First-principles data

1. OH-terminated α-cristobalite SiO2(101) with 4.9 single Si-OH groups per nm², band of the bend of OH bonded to Si (the lower in wavenumber of 2 such; one mode per cell) at the reacting site before the step O-H* + SiPh(OMe)3 → O-SiPh(OMe)2* + MeOH, slab model with a cell area of 1.6 nm²: rev-vdW-DF2 (remark: not checked against measurements) per-cell infrared absorption intensity for light polarized normal to the surface 120 km/mol
2. gaseous La(guan)3, guan: N,N'-diisopropyl-2-dimethylamidoguanidinato: PBE0-D3(BJ) total dipole moment 0.00 D, HOMO level -5.56 eV, theoretical ε_LUMO − ε_HOMO 5.30 eV, ZPE 2277.3 kJ/mol, entropy at 298 K and standard pressure 1110 J/(mol K), harmonic frequency of the mode with the highest IR intensity 1553 cm-1
3. H/ML-MoS2 at 8.6 H per nm², reaction 1/2 H2(g) → H(surface), in-plane supercell area: 1.40 nm2: RPBE//r2SCAN+rVV10 (remark: not checked against measurements; a rebuilt layer, which a real surface needn't reach) average ΔE of reaction over the coverage range from zero to the present coverage 0.99 eV, mean ΔE_rxn from 5.7 nm⁻² up to this coverage -0.01 eV
4. perovskite-phase SrTiO3 with Ca occupying 4 of the Sr sites in 8 formula units, one quasi-random cell, (001) film at -3% biaxial strain, space group P42mc, pseudocubic axes a ≤ b, single domain at 0 K and fixed strain: LDA (remark: the same calculation in r2SCAN+rVV10 missed its lab check; the perovskite cell's tilts and polarity may come from its cation order; for one orientation of the dopants; the cell is polar, so this may be a frozen ferroelectric's response; r2SCAN+rVV10 missed a lab check of how strain shifts anatase's soft mode; omits the quantum motion that keeps real SrTiO3 non-polar) field-induced polarization perpendicular to the film at 1 MV/cm, for the softer field polarity 2.97 μC cm⁻², out-of-plane Wst at 1 MV/cm (softer field polarity) 1.52 J/cm³
5. uncovered (111) face of iridium, C atom (bonded to O and 2 C, and to Ir of the surface; C-O 1.39 Å, C-C 1.49 to 1.53 Å, C-surface Ir 2.15 Å) of intact adsorbed hexafluoroacetylacetone (enol), θ = 0.98 nm⁻²: r2SCAN+rVV10 vertical offset Δz from the highest non-H atom of the pre-adsorption surface 2.0 Å
6. gas-phase DEA reaction TaO2 + e⁻ → TaO⁻ + O: ωB97M-V//ωB97X-D3(BJ) (remark: not checked against measurements) Eth (thermochemical, 0 K) 5.72 eV
7. (Y, Ta)-codoped t-HfO2 (P42/nmc) with dopants on 12.5% and 12.5% of cation sites, respectively, zero pressure, one Hf24Y4Ta4O64 SQS: r2SCAN+rVV10 (remark: not checked against measurements) smallest of the three pseudocubic lattice parameters 5.084 Å, pseudocubic lattice parameter bpc, with apc ≤ bpc ≤ cpc 5.096 Å, max(apc, bpc, cpc) 5.165 Å
8. monoclinic ZrO2, space group P21/c, doped with nickel (9.38% of cation sites) and containing 4.69% compensating oxygen vacancies, zero pressure, one Zr29Ni3O61 SQS: r2SCAN+rVV10 lattice parameter β of the monoclinic cell 99.3 deg, average volume per cation 34.82 Å3, total magnetic moment of the cell (spin only, ferromagnetic initialization) 6 Bohr magnetons
9. reaction Ta((CH3)3CN)(NH2)* → Ta((CH3)3CN)(NH)* + H* on N-terminated ε-TaN(10-11): RPBE//rev-vdW-DF2 (remark: the barrier may be too low, as DFT didn't follow the whole path) activation barrier relative to the adsorbed reactant 1.09 eV
10. Ta3N5 glass, reaction Ta-N + HF → Ta-F + H-N of one molecule with one Ta-N bond, for one representative 1.91 Å Ta–N bond, attacked Ta coordinated by 5 N, leaving N by 3 Ta, at 118° and 127° to the breaking bond: PBE0-D3(BJ) on r2SCAN+rVV10 geometries (remark: the same calculation in r2SCAN+rVV10 missed its lab check on reaction energies; a learned potential made the glass; other bonds change too; the search is unsure in glasses with a metal; the molecule splits at another bond first; the attacked bond doesn't fully break) reaction energy relative to the gas-phase molecule and the pristine glass (negative = exothermic) -0.06 eV
11. baddeleyite-type HfO2, iron dopant on a hafnium site, spin-5/2 center with charge +1 and roughly C1 symmetry: r2SCAN on HSE06 geometries integrated spin density summed over all Fe sites 3.49 electrons, integrated spin density summed over all Hf sites 0.00 electrons, integrated spin density summed over all O sites 1.51 electrons
12. clean (0001) facet of Ru, MoCl5 adsorbed on a full inhibitor layer of (dimethylamino)trimethylsilane (bound by SiMe3(NMe2) → SiC5H14N* + ½ H2; 1.9 per nm²), less one molecule per cell,, 1.57 nm² periodic slab model: rev-vdW-DF2//r2SCAN+rVV10 (remark: not checked against measurements) adsorption energy for molecular (undissociated) adsorption, negative if favourable -5.38 eV
13. gas-phase dissociative ionization e⁻ + Se(tBu)Cl → Se(tBu) + Cl⁺ + 2 e⁻: ωB97M-V//ωB97X-D3(BJ) (remark: not checked against measurements) Eth (thermochemical, 0 K) 15.73 eV
14. hydroxylated (-111) surface of monoclinic ZrO2, with 4.5 bridging OH groups per nm², reaction O-H* + Hf(NMe2)4 → O-Hf(NMe2)3* + HNMe2 (Hf(NMe2)4 = tetrakis(dimethylamido)hafnium) at a full inhibitor layer of butanal (bound by butanal + H* → C4H9O*; 3.0 per nm²), less one molecule per cell,, 1.33 nm² periodic slab model: rev-vdW-DF2//r2SCAN+rVV10 (remark: not checked against measurements; an unconfirmed saddle) transition-state energy relative to the separated reactants -1.03 eV, activation energy from the adsorbed state 0.48 eV, ΔE‡ shift of the TS level by the inhibitor (inhibited − uninhibited, best site on each) 0.86 eV
15. F on O's site in amorphous Ga2O3, at an O site originally bonded to Ga at 1.83 Å, Ga at 1.91 Å, Ga at 1.92 Å: HISS (remark: a learned potential made the glass; not checked against measurements; one site in one model; the ion has left its site, so it's more like an interstitial near a neutral vacancy) (−/+) charge transition level below the CBM 0.60 eV
16. hydrogenated amorphous SiC with 42 atomic percent hydrogen (simulated as Si40C44H60), reaction Si-H + H2 → Si-H + H2 of one molecule with one Si-H bond, one typical site, r(Si–H) = 1.5 Å, CN of attacked Si = 1 H + 3 C, CN of leaving H = 1 Si: transition-state theory on r2SCAN+rVV10 (remark: not checked against measurements; the glass is a bond-switching model; other bonds change too; may be several orders of magnitude too high; no tunnelling or back reaction) log10 rate coefficient (s⁻¹, molecule already at the bond, 25 °C) -22.7, log10 of the rate in s⁻¹, normalized per bond, at the equilibrium gas loading for 1 bar and 25 °C -37.2
17. rock salt-type GaN:Er (4.17% of cations), zero pressure, one Ga46Er2N48 SQS: r2SCAN (remark: the same calculation in HSE06 missed its lab check; 4f levels left out) theoretical bandgap energy (counting any defect levels) 1.01 eV
18. rock-salt MgO with 4 Be for Mg in 16 formula units, one quasi-random cell, stress-free, space group P1: PBEsol (remark: not checked against measurements) lowest zone-center optical phonon frequency of the 32-atom cell without LO-TO splitting 168 cm-1, max. optical phonon freq. at Γ (32-atom cell, no NAC) 946 cm-1
19. 4H-SiC, native carbon interstitial neighboring a scandium dopant on a silicon site, 4H polytype, charge -1, Cs symmetry, local vibrational mode: the 2nd highest of 3, mainly a stretch of Si-C: PBEsol at r2SCAN's lattice (remark: may lie within the host's longitudinal optical band) ω_harm 958 cm-1
20. reaction C2H6* → 2 CH3* on Al-terminated θ-CuAl2(001): r2SCAN+rVV10//rev-vdW-DF2 (remark: the same calculation in rev-vdW-DF2 missed its lab check) activation barrier relative to the adsorbed reactant 2.92 eV, transition-state energy relative to the gas-phase reactant 2.72 eV
21. gas-phase reaction [LaBr3]2 → 2 LaBr3: ωB97M(2)//PBE0-D3(BJ) (remark: not checked against measurements) enthalpy change of dissociation at 298 K 205.0 kJ/mol
22. gaseous NbF4(PH3), name: tetrafluoro(phosphine)niobium: ωB97M-V//ωB97X-D3(BJ) (remark: not checked against measurements; a ground state's spin is unsure) electron affinity (adiabatic) 1.24 eV
23. hydrogen-covered germanium (001) 2×1 surface, neutral C atom on Ge's site, 1.28 nm² simulation cell: RPBE//r2SCAN+rVV10 (remark: r2SCAN+rVV10 missed its lab check) layer-9-to-layer-6 segregation energy, negative values favour segregation -0.03 eV
24. orthorhombic ZrSi2 (Cmcm, No. 63), off-center substitutional Ni at the Zr site: PBEsol + defect scattering theory (remark: not checked against measurements) average residual resistivity per at.% over crystal directions, dilute limit 57.3 μΩ cm per at.%
25. the aqueous equilibrium [MoOF5]⁻ + HF ⇌ [MoF6(OH)]⁻: ωB97M-V/C-PCM//B3LYP-D4 with no outer waters (remark: not checked against measurements, and ωB97M-V/SMD's mean absolute error on binding constants is 8.1 log units) log K at 25 °C -20.8
26. bare NiO(100), etch step CF4(g) → CF3 (on 1 Ni and 1 O) + F (on 1 Ni) (CF4 breaking its C-F bond), 1.38 nm² cell: r2SCAN+rVV10 (remark: not checked against measurements; its electronic state is in doubt; no Hubbard U) activation barrier relative to the adsorbed state 2.50 eV, transition-state energy relative to the separated reactants 2.16 eV, activation energy of the reverse reaction 2.49 eV, maximum energy climb along the reaction path, from any state to a later one 2.50 eV
27. bare Co(0001), Cl atom (in Cl2MoO; bonded to Mo) of the adsorbed product of the step MoO2Cl2 → MoOCl2* + O*, coverage 1.19 per nm²: r2SCAN+rVV10 (remark: the product may have lower forms) internuclear distance of the chlorine-molybdenum bond 2.27 Å, vertical offset Δz from the highest non-H atom of the pre-adsorption surface 3.5 Å
28. zinc-blende Si0.5Ge0.5, silicon monovacancy neighboring a germanium monovacancy, an ordered alloy, charge -2, spin 1, about Cs symmetry, nucleus: Si with 3 Ge at 2.47 to 2.62 Å and 2 Si at 2.77 to 2.79 Å, 4.33 Å from the atom with the most spin: HSE06 (remark: rough, as it's sensitive to the k-mesh; the isotropic part lacks core polarization) smallest-magnitude principal value of the ²⁹Si hyperfine tensor -31.7 MHz, ²⁹Si hyperfine parameter A2 (principal values ordered by magnitude) -32.0 MHz, largest-magnitude principal value of the ²⁹Si hyperfine tensor -33.0 MHz
29. [Hf(NH2O)(OH)3(H2O)2](aq), distorted pentagonal bipyramidal, singlet, ligand bound by 1 O on N and 1 amine N; ligand, in any protonation state: hydroxylamine: ωB97M-V/SMD//B3LYP-D4 with no outer waters HOMO energy -9.764 eV, LUMO energy (may be a diffuse state) 0.674 eV, solvation free energy (continuum model) -173.8 kJ/mol, magnitude of the dipole moment 9.54 D
30. amorphous Si3N4 with 4.3 NH2 and 4.3 NH per nm², surface Si atom (bonded to 4 N; 3.6 Å below the adsorbate-free surface's top heavy atom) beside reacted MeSO3H (split into CH3O3S (on Si) and H (on N)), coverage 0.86 per nm²: r2SCAN ΔSCF on r2SCAN+rVV10 geometries (remark: its lab check passed, but had no case like this; one small patch, and a learned potential made the glass; the surface is metastable, as it has a lower form; other products may be lower) Si 2p3/2 XPS peak position on a binding-energy scale zeroed at the adsorbate-free surface's vacuum level and calibrated with one measured line 105.41 eV, Si 2p3/2 binding energy shift relative to the substrate peak 0.17 eV, initial-state component of the Si 2p3/2 binding energy shift with respect to the substrate line 0.20 eV, relaxation contribution to the Si 2p3/2 chemical shift with respect to the substrate peak -0.03 eV
31. Ni adatom on Si-terminated fluorite NiSi2(311), unreconstructed surface, lowest-energy termination: r2SCAN (remark: not checked against measurements; its lowest form is Ni on Si's site plus Si adatom; a lower path may exist; a lower form of the defect may exist; this ideal face wouldn't be stable in equilibrium) harmonic TST attempt frequency for the hop across [0-11] 36 THz, magnitude of the imaginary frequency at the saddle point, across [0-11] 2.0 THz
32. 5-layer-thick WSe2 nanosheet stacked in the order AbA, BaB, AbA, BaB, AbA, atomic planes listed from the bottom, A/B/C for anions and a/b/c for cations: rev-vdW-DF2 with spin-orbit coupling (remark: not checked against measurements) CBM energy at 0.53 of the distance from Γ to K, referenced to the top-surface vacuum level -4.090 eV, projected weight of the lowest-energy conduction band state on layer 1 from the bottom 7 %, projected weight of the lowest-energy conduction band state on layer 2 from the bottom 31 %, projected weight of the lowest-energy conduction band state on layer 3 from the bottom 23 %, projected weight of the lowest-energy conduction band state on layer 4 from the bottom 31 %, projected weight of the lowest-energy conduction band state on layer 5 from the bottom 7 %